{"compound": "α-AlF3(01-12) at its fivefold site", "system": "reaction AlBr2* + F* + HBr(g) → AlBr3* + HF(g) at a top Al atom (originally bonded to 5 F), 1.92 nm² cell", "method": "r²SCAN+rVV10", "remark": "not checked against measurements; a state may be metastable", "reaction energy for uptake of the ligand [eV]": 1.92}
{"compound": "clean bixbyite Sc2O3(111)", "system": "reaction Sc(acac)2* + Hacac(g) → Sc(acac)3* + H* (on O) at a top Sc atom (originally bonded to 5 O), lateral cell area of 1.67 nm²", "method": "ωB97M-V//r²SCAN+rVV10", "remark": "not checked against measurements; a state may be metastable; the last uptake includes an O atom's return to its site", "reaction energy for uptake of the ligand [eV]": -0.95}
{"compound": "fluorinated α-Al2O3(0001), with 15.3 F per nm²", "system": "reaction Al(C2H5)2* + F* + C2H6(g) → Al(C2H5)3* + HF(g) at a top Al atom (originally bonded to 3 O and 3 F), 1.37 nm² cell", "method": "r²SCAN+rVV10", "remark": "not checked against measurements", "reaction energy for uptake of the ligand [eV]": 3.32}
{"compound": "adsorbate-free rutile-type TiO2(110)", "system": "reaction Ti(tfac)* + Htfac(g) → Ti(tfac)2* + H* (on O) (tfac = trifluoroacetylacetonate) at a top Ti atom (originally bonded to 5 O), lateral cell area of 1.15 nm²", "method": "ωB97M-V//r²SCAN+rVV10", "remark": "not checked against measurements; a state may be metastable; sensitive to the slab's thickness", "reaction energy for uptake of the ligand [eV]": -0.70}
{"compound": "BaF2(111)", "system": "reaction Ba* + F* + SiI4(g) → BaI* + SiFI3(g) at a top Ba atom (originally bonded to 7 F), lateral cell area of 1.48 nm²", "method": "HSE06-D3(BJ)//r²SCAN+rVV10", "remark": "not checked against measurements", "reaction energy for uptake of the ligand [eV]": -1.02}
{"compound": "(100) surface of β-ZrF4 with one ZrF4 unit added", "system": "reaction Zr* + F* + C2H6(g) → Zr(C2H5)* + HF(g) at the added Zr atom (originally bonded to 6 F), lateral cell area of 1.54 nm²", "method": "RPBE//r²SCAN+rVV10", "remark": "not checked against measurements", "reaction energy for uptake of the ligand [eV]": 2.32}
{"compound": "LaF3(0001)", "system": "reaction La* + F* + CH3OH(g) → La(OCH3)* + HF(g) at a top La atom (originally bonded to 9 F), lateral cell area of 1.33 nm²", "method": "RPBE//r²SCAN+rVV10", "remark": "not checked against measurements", "reaction energy for uptake of the ligand [eV]": 0.79}
{"compound": "HfO2(-111) (monoclinic, fluorinated surface, 18.3 F/nm²)", "system": "reaction HfCl2* + F* + HCl(g) → HfCl3* + HF(g) at a top Hf atom (originally bonded to already come out onto the surface, 6.3 Å from its site, and has 6 F), rebuilt surface structure, A_cell = 1.31 nm²", "method": "rev-vdW-DF2//r²SCAN+rVV10", "remark": "not checked against measurements; the surface has many rebuilt forms, and lower ones may exist; the surface is metastable, as it has a lower form", "reaction energy for uptake of the ligand [eV]": 0.27}
{"compound": "fluorinated w-ZnO(10-10) (11.9 F/nm²)", "system": "reaction Zn(SCH3)* + F* + CH3SH(g) → Zn(SCH3)2* + HF(g) at a top Zn atom (originally bonded to 4 F and 1 O), lateral cell area of 1.34 nm²", "method": "rev-vdW-DF2//r²SCAN+rVV10", "remark": "not checked against measurements; the surface is metastable, as it has a lower form", "reaction energy for uptake of the ligand [eV]": -0.25}
{"compound": "fivefold-coordinated site on GaF3(01-12)", "system": "reaction Ga* + TMEDA(g) → Ga(TMEDA)* (TMEDA = tetramethylethylenediamine) at a top Ga atom (originally bonded to 5 F), lateral cell area of 2.01 nm²", "method": "RPBE//r²SCAN+rVV10", "remark": "not checked against measurements", "reaction energy for uptake of the ligand [eV]": -0.45}
{"compound": "HfF4(100)", "system": "reaction Hf(C2H5)3* + F* + Zn(C2H5)2(g) → Hf(C2H5)4* + ZnF(C2H5)(g) at a top Hf atom (originally bonded to 6 F), lateral cell area of 1.52 nm²", "method": "RPBE//r²SCAN+rVV10", "remark": "not checked against measurements", "reaction energy for uptake of the ligand [eV]": 1.81}
{"compound": "amorphous SiO2 with 1.4 free OH per nm²", "system": "reaction Si* + Hdmae(g) → Si(dmae)* + H* (on O) (dmae = 2-dimethylaminoethoxide) at a top Si atom (originally bonded to 4 O), lateral cell area of 1.45 nm²", "method": "HSE06-D3(BJ)//r²SCAN+rVV10", "remark": "not checked against measurements; one patch of a glass that a learned potential made; the site is in a strained three-membered ring; the surface is metastable, as it has a lower form", "reaction energy for uptake of the ligand [eV]": -3.06}
{"compound": "InF3(01-12)", "system": "reaction In(acac)* + F* + Hacac(g) → In(acac)2* + HF(g) at a top In atom (originally bonded to 6 F), 1.17 nm² cell", "method": "rev-vdW-DF2//r²SCAN+rVV10", "remark": "not checked against measurements; a state may be metastable; crowded by its periodic images", "reaction energy for uptake of the ligand [eV]": 0.14}
{"compound": "fluorinated bixbyite In2O3(111), with 3.4 F per nm²", "system": "reaction In(C2H5)* + F* + C2H6(g) → In(C2H5)2* + HF(g) at a top In atom (originally bonded to 3 O and 3 F), 1.78 nm² cell", "method": "HSE06-D3(BJ)//r²SCAN+rVV10", "remark": "not checked against measurements; a state may be metastable", "reaction energy for uptake of the ligand [eV]": 3.01}
{"compound": "CoCl2(10-14)", "system": "reaction Co(CH3CN)* + CH3CN(g) → Co(CH3CN)2* at a top Co atom (originally bonded to 5 Cl), 1.49 nm² cell", "method": "HSE06-D3(BJ)//r²SCAN+rVV10", "remark": "not checked against measurements", "reaction energy for uptake of the ligand [eV]": -0.54}
{"compound": "Cl-covered monoclinic HfO2(-111), 9.2 Cl atoms/nm²", "system": "reaction Hf(HCOO)* + Cl* + HCOOH(g) → Hf(HCOO)2* + HCl(g) at a top Hf atom (originally bonded to 4 O and 3 Cl), lateral cell area of 1.31 nm²", "method": "r²SCAN+rVV10", "remark": "not checked against measurements; a state may be metastable; includes the strain of a crowded layer; may include a rearrangement of the surface", "reaction energy for uptake of the ligand [eV]": -0.94}
{"compound": "HfF4(100) plus one HfF4 unit", "system": "reaction Hf* + F* + H2(g) → HfH* + HF(g) at the added Hf atom (originally bonded to 6 F), lateral cell area of 1.52 nm²", "method": "RPBE//r²SCAN+rVV10", "remark": "not checked against measurements", "reaction energy for uptake of the ligand [eV]": 2.35}
{"compound": "fivefold-coordinated site on ScF3(100)", "system": "reaction Sc* + F* + Sn(acac)2(g) → Sc(acac)* + SnF(acac)(g) at a top Sc atom (originally bonded to 5 F), lateral cell area of 1.62 nm²", "method": "r²SCAN+rVV10", "remark": "not checked against measurements", "reaction energy for uptake of the ligand [eV]": -1.11}
{"compound": "MgCl2(10-14)", "system": "reaction Mg* + Cl* + HNMe2(g) → Mg(NMe2)* + HCl(g) at a top Mg atom (originally bonded to 5 Cl), lateral cell area of 1.56 nm²", "method": "HSE06-D3(BJ)//r²SCAN+rVV10", "remark": "not checked against measurements", "reaction energy for uptake of the ligand [eV]": 1.14}
{"compound": "β-phase Si3N4(0001) with surface densities of 6.0 nm⁻² for fluorine and 6.0 nm⁻² for NH", "system": "reaction Si* + F* + Hacac(g) → Si(acac)* + HF(g) at a top Si atom (originally bonded to 3 N and 1 F), lateral cell area of 1.50 nm²", "method": "rev-vdW-DF2//r²SCAN+rVV10", "remark": "not checked against measurements", "reaction energy for uptake of the ligand [eV]": 0.62}
{"compound": "fluorinated β-Ga2O3 (010) surface with an F coverage of 11.6 nm⁻²", "system": "reaction GaH* + F* + SiH4(g) → GaH2* + SiH3F(g) at a top Ga atom (originally bonded to 3 F and 2 O), lateral cell area of 1.37 nm²", "method": "rev-vdW-DF2//r²SCAN+rVV10", "remark": "not checked against measurements; a state may be metastable; the surface is metastable, as it has a lower form", "reaction energy for uptake of the ligand [eV]": 0.27}
{"compound": "bare hexagonal La2O3(0001)", "system": "reaction La(HCOO)2* + HCOOH(g) → La(HCOO)3* + H* (on O) at a top La atom (originally bonded to 6 O), 1.20 nm² cell", "method": "RPBE//r²SCAN+rVV10", "remark": "not checked against measurements", "reaction energy for uptake of the ligand [eV]": -1.13}
{"compound": "fluorinated rutile SnO2(110), with 9.3 F per nm²", "system": "reaction Sn* + F* + CH3OH(g) → Sn(OCH3)* + HF(g) at a top Sn atom (originally bonded to 5 O and 1 F), 1.29 nm² cell", "method": "RPBE//r²SCAN+rVV10", "remark": "not checked against measurements; a state may be metastable; its electronic state is in doubt; sensitive to the slab's thickness", "reaction energy for uptake of the ligand [eV]": 0.46}
{"compound": "fluorine-terminated bixbyite-type Y2O3(111) with a F surface density of 3.1 nm⁻²", "system": "reaction YCl* + F* + SiCl4(g) → YCl2* + SiFCl3(g) at a top Y atom (originally bonded to 3 O and 3 F), lateral cell area of 1.94 nm²", "method": "RPBE//r²SCAN+rVV10", "remark": "not checked against measurements; a state may be metastable", "reaction energy for uptake of the ligand [eV]": -0.22}